DFT results

HfTiN2 (space group I41/amd)
functional: r²SCAN
plasma frequency ωp: 7.18 eV
Fermi-surface rms average of vF: 7.43 ×10⁵ m/s
ρλ: 7.32 ×10⁻¹⁶ Ω m²
ħω_p,min: 5.88 eV
largest principal value of ωp: 7.75 eV
resistivity–mean free path product along the best axis: 6.33 ×10⁻¹⁶ Ω m²

orthorhombic Cu14MgNi (space group Amm2, #38)
functional: r²SCAN
plasma frequency ωp: 5.94 eV
Fermi-surface rms average of vF: 7.29 ×10⁵ m/s
ρλ: 11.1 ×10⁻¹⁶ Ω m²
ħω_p,min: 5.16 eV
largest principal value of ωp: 6.38 eV
resistivity–mean free path product along the best axis: 9.70 ×10⁻¹⁶ Ω m²

Ba3AcIr2O9 (space group P63/mmc)
functional: r²SCAN
plasma frequency ωp: 0.76 eV
Fermi-surface rms average of vF: 1.09 ×10⁵ m/s
ρλ: 98.5 ×10⁻¹⁶ Ω m²
ħω_p,min: 0.74 eV
largest principal value of ωp: 0.79 eV
resistivity–mean free path product along the best axis: 90.8 ×10⁻¹⁶ Ω m²

tetragonal FeMoV2 (space group P4/mmm, #123)
functional: r²SCAN
plasma frequency ωp: 5.13 eV
Fermi-surface rms average of vF: 4.73 ×10⁵ m/s
ρλ: 9.54 ×10⁻¹⁶ Ω m²
ħω_p,min: 5.05 eV
largest principal value of ωp: 5.16 eV
resistivity–mean free path product along the best axis: 9.16 ×10⁻¹⁶ Ω m²